Computed values

PBEsol + Landauer transport predicts that the asymmetric 35.4° grain boundary (1 -4 1)/(-11 -4 5) (Σ27) in fcc Ir (remark: the same calculation in r2SCAN missed its lab check; a form of nearly equal energy has another resistance) has a RA product of 0.610 fΩ m², a mean reflection coefficient for electrons arriving from the (1 $\bar{4}$ 1) grain of 56.0 %, a mean reflection coefficient for electrons arriving from the ($\bar{1}$1 $\bar{4}$ 5) grain of 55.2 % and a Landauer conductance per unit area of 0.9108 ×10¹⁵ S/m².